Computed values

GW (G₀W₀@PBE) predicts that AlYO3 (P3m1) (at 6 GPa) has a calculated E_g^dir of 4.964 eV.

HSE06@PBE gives AgO4I (#121) (+2.4% biaxial strain in the (001) plane, other dimensions held) a calculated E_g^dir of 2.598 eV.

DFT (LDA) predicts that Ge2BiSbTe5 (#156) has a calculated E_g^dir of 0.382 eV.

PBE0 gives CdHg5S6 (#6) a calculated E_g^dir of 1.205 eV.